Simulation summary

| compound | space group | theory | result |
|---|---|---|---|
| monoclinic cesium titanium oxide Cs2Ti6O13 | No. 12 | DFT (r2SCAN) | 5p orbital population per Cs atom (occupied states) 5.9; barycentre of the filled part of the Cs 5p band referenced to the valence band edge E_v -6.04 eV; 3d orbital population per Ti atom (occupied states) 2.0; barycentre of the filled part of the Ti 3d band referenced to the valence band edge E_v -3.02 eV; 2p orbital population per O atom (occupied states) 4.9; barycentre of the filled part of the O 2p band referenced to the valence band edge E_v -2.24 eV |
| tetragonal Sc-Co-Ni compound Sc2CoNi | No. 123 | DFT (r2SCAN) | V_zz at the Sc nucleus 0.42 ×10²¹ V/m²; asymmetry parameter η of the Sc EFG tensor 0.00; absolute value of the nuclear quadrupole coupling constant of scandium 2.26 MHz; highest pure quadrupole resonance frequency of scandium 0.484 MHz; V_zz at the Co nucleus 0.99 ×10²¹ V/m²; asymmetry parameter η of the Co EFG tensor 0.00 |
| monoclinic Pd8AsTe2 | No. 12 | DFT (r2SCAN) | worst-axis ρ_0λ 38.4 ×10⁻¹⁶ Ω m² |
| triclinic Li5Fe5Si7O24 | No. 1 | r2SCAN+U | elastic stiffness constant C44 30.1 GPa; elastic stiffness constant C55 28.5 GPa; elastic stiffness constant C66 15.2 GPa; elastic stiffness constant C14 2.8 GPa; elastic stiffness constant C15 -3.2 GPa; elastic stiffness constant C16 2.9 GPa |